L10 CoPt, (110) face, 5.6 Å film by GGA-PBEsol => density of states within about 0.2 eV of the Fermi energy 1.624 states/eV per atom, spin polarization near EF -71.01 %, largest atomic spin magnetic moment 2.121 μ_B